{"compound": "CaMg5Se6", "space_group": "P31m, No. 157", "method": "PET-MAD-S 1.6 (machine-learned potential)", "remark": "doubtful: the cell and its end members may not have kept one structure", "energy of mixing ΔE_mix (reference states: MgSe and CaSe, both in space group P63mc) [meV/atom]": 28.18}